Calculated properties

Crystal & Symmetry & Case & Functional & d$_{NN}$(Pb–As) at q = -1 [Å] & Displacement of Pb from the lattice site in charge state -1 [Å] \\
\hline
ordered In$_{0.25}$Al$_{0.75}$As & #215 & $\mathrm{Pb_{In}}$ defect, ordered alloy & r2SCAN & 2.82 & 0.05 \\